At the LAK on r²SCAN geometries level, an O vacancy holding one H (charge 0; with one electron trapped on metals) in a-InGaZnO (In:Ga:Zn = 2:1:2) (remark: not checked against measurements; a learned potential made the glass; such forms are almost never the stable ones; some sites may ionize in a larger cell; some sites have a separate and much higher structure than the next lower charge's) shows an rms width of the whole ESR spectrum from In, Ga and H hyperfine splittings (mean of 12 sites) of 349.8 mT, a second-moment width √M_2 of the whole EPR spectrum from In, Ga and H hyperfine couplings (lowest of 12 sites) of 60.5 mT, a standard deviation σ of the entire electron paramagnetic resonance spectrum due to indium, gallium and hydrogen hyperfine splittings, largest of 12 sites of 713.5 mT and a 1σ dispersion across 12 sites of the root-mean-square width of the complete electron paramagnetic resonance spectrum from In, Ga and H hyperfine couplings of 236.5 mT.
According to RPBE, Si diffusion along the bcc Mo Σ5[001](210) STGB (remark: the same calculation in r2SCAN missed its lab check; may depend on the cell's width) has a Si interstitial(cy) migration barrier along [12̄0] of 2.06 eV.
At the harmonic transition-state theory on optB88-vdW//rev-vdW-DF2 level, I loss from cyclo[C(CH₂CH₃)(SiI)CHCHCHCH]* to the surface, giving cyclo[C(CH₂CH₃)(Si)CHCHCHCH]* + I*, on Co/Si-terminated CoSi₂(110) (remark: the same calculation in rev-vdW-DF2 missed its lab check on barriers) shows a log10 k_fwd (s⁻¹) at 200 °C of 7.6, a log10 k_fwd (s⁻¹) at 300 °C of 8.6, a log10 k_fwd (s⁻¹) at 400 °C of 9.3 and a log10 of the backward rate constant in site⁻¹ s⁻¹ at 300 °C and unit coverages of 6.6.
According to PBEsol ΔSCF on r²SCAN+rVV10 geometries, a surface Rh atom (bonded to 9 Rh, and to N of the adsorbate; 0.1 Å above the adsorbate-free surface's top heavy atom; one of 2 alike) beside the adsorbed product of the step SiMe3(NMe2) → SiMe3* + NMe2* on adsorbate-free Rh(111) (areal coverage of 1.01 per square nanometer) (remark: its lab check passed, but had no case like this; the product may have lower forms) has an E_B(Rh 3d5/2) (E_F = 0, calibrated to one experimental line) of 307.11 eV and a XPS chemical shift of Rh 3d5/2 from the substrate component of -0.10 eV.
At the DFT (r2SCAN) level, a Si dangling bond (backed by two Si and one Ge, a centre of the Pb family) with P in place of the Si near the interface of SiO₂/Si₀.₇₅Ge₀.₂₅(001) strained to Si (0.9 angstroms inside the Si₀.₇₅Ge₀.₂₅ from interface 1) (remark: one site in one model; shallow levels aren't counted) shows a stable charge state for E_F from E_V to E_C in Si₀.₇₅Ge₀.₂₅ of 0.00 e.
According to r²SCAN+rVV10 on rev-vdW-DF2 geometries, an ordered monolayer of the phosphonic acid C18H39O3P (R-PO(OH)2 → RPO3* + H2, R = octadecyl) on bare Au(111) substrate (surface density 4.58 molecules per nm², 1 in each cell) (remark: not checked against measurements; without the herringbone reconstruction) has a SAM formation energy per molecule vs the unfunctionalized surface and gas-phase precursor (negative if exothermic) of -0.26 eV and a surface work function prior to functionalisation of 5.25 eV.
According to PBE0-D3(BJ)//ωB97X-D3(BJ), the gas-phase dissociative electron attachment e⁻ + CoCp(thf) → Co(thf)⁻ (as loosely held pieces) + Cp (thf: tetrahydrofuran) (remark: not checked against measurements) has a 0 K thermochemical threshold energy of 2.70 eV.
At the r²SCAN with a full core hole level, an O atom (neighbours Ga at 1.88 Å (which has 4 O), Zn at 1.98 Å (4 O), In at 2.12 Å (6 O)) in a-InGaZnO (In:Ga:Zn = 4:1:1) (defect-free, melt-quenched sample 7, broadened by 1 eV, energy scale aligned to the experimental peak of ZnO) (remark: such values missed their lab check; a learned potential made the glass) shows an O K-edge absorption onset at a cross section of 0.25 Mb of 532.00 eV, a normalized first moment of the O K-edge XAS spectrum over 528–548 eV of 538.44 eV, a X-ray absorption peak energy E_p (O K edge, 1st of 3 peaks) of 533.7 eV, an E_peak (O K-edge XAS, 2nd of 3 peaks) of 536.5 eV and an energy of the 3rd of 3 peaks in the O K-edge XAS spectrum of 546.9 eV.
At the r²SCAN-D4//ωB97X-D3(BJ) level, the reactant complex of the gas-phase abstraction Ti(N(CH3)2)3Cp + CH3 → Ti(CH3NCH2)(N(CH3)2)2Cp + CH4 (doublet state) (remark: not checked against measurements) shows a ΔH(298 K) relative to separated reactants of -6.4 kJ/mol.
At the rev-vdW-DF2 + harmonic transition-state theory level, inward diffusion of F at the Ti(0001) surface (1.9 F atoms/nm², from its most stable site on the surface to that up to 2.15 Å deep) (remark: not checked against measurements; magnetic, but relaxed without spin) shows a base-10 logarithm of the rate constant in s⁻¹ at 200 °C of -16.1, a base-10 logarithm of the rate constant in s⁻¹ at 300 °C of -11.0 and a base-10 logarithm of the rate constant in s⁻¹ at 400 °C of -7.5.
According to r²SCAN with HSE06 band edges, a strontium-for-barium substitution in tetragonal perovskite BaO₃Ti (at the chemical-potential limit giving the lowest formation energy, Δμ(Sr) = -5.08 eV, Δμ(Ba) = -4.86 eV (elemental references)) (remark: the perfect host is probably unstable at 0 K; not checked against measurements) has a formation energy in the 0 charge state with the Fermi level at the valence band maximum of 0.09 eV and a midgap formation energy of 0.09 eV.
According to transition-state theory on rev-vdW-DF2//r²SCAN+rVV10, the reaction H(g) + Cl* → HCl(g) (abstraction by a radical) at a surface Si atom on otherwise H-covered 4H-SiC(0001) (H on an adjacent Si, 0.98 nm² surface cell) (remark: r2SCAN+rVV10 missed its lab check on barriers) has a log10(rate/s⁻¹) per free site from the gas at 1 Torr, 1100 °C of 4.5, a log10(rate/s⁻¹) per free site from the gas at 1 Torr, 1350 °C of 4.7 and a log10(rate/s⁻¹) per free site from the gas at 1 Torr, 1600 °C of 4.9.
At the r²SCAN+rVV10 level, the band of the wag of NH2 bonded to Hf and Si (the 3rd highest in wavenumber of 3 such; one mode per cell) at the reacting site after the step N-H* + HfCl4 → N-HfCl3* + HCl on β-Si₃N₄(0001) covered with NH₂ (6.0 nm⁻²) and NH (6.0 nm⁻²) (cell covering 1.5 square nanometres) (remark: not checked against measurements; the product may have lower forms; less sure, as it couples to atoms that were held) shows an out-of-plane IR intensity per cell of 13 km/mol.
According to r²SCAN on HSE06 geometries, a silver-for-silicon substitution in zinc-blende GeSi (space group F4̄3m) (an ordered alloy, charge +1, spin 1, about Cs symmetry, nucleus: Si with 4 Ge at 2.38 to 2.40 Å, 6.21 Å from the atom with the most spin, mean of 2 alike) has a net spin within the atom's Voronoi cell of 0.034 electrons.
According to r²SCAN+rVV10, a shorted capacitor of wurtzite Al0.86B0.14N (0001) between Ir(111) electrodes (8 cation planes thick, ordered alloy with zigzag chains of the rarer cation, fcc Ir strained to fit the film, abrupt single-domain model, at the interface that the polarization points toward) (remark: not checked against measurements) has a number of contacts from film N to electrode Ir, normalized by interface area of 1.8 per nm², a shortest N(film)–Ir(electrode) distance of 2.28 angstrom, an average N(film)–Ir(electrode) contact distance of 2.28 angstrom, a number of contacts from film Al to electrode Ir, normalized by interface area of 25.1 per nm², a shortest Al(film)–Ir(electrode) distance of 2.49 angstrom and an average Al(film)–Ir(electrode) contact distance of 2.77 angstrom.
At the one-shot HSE06 on r²SCAN+rVV10 orbitals and geometries level, a vacuum-separated ZrO₂ (001) slab containing 6 cation planes and constructed from the antipolar orthorhombic structure (space group Pbca) (indexed on a 10.1 × 5.3 × 5.1 Å cell, bare, doped with 2 N for O and 1 O vacancy per 53 Å² cell, dopants in the second cation layer) (remark: not checked against measurements; includes a lasting rearrangement of the host; includes a move of the O vacancy to the surface) shows a nitrogen doping energy ΔE for film + NH₃ → doped film + H₂O of 2.344 eV per N.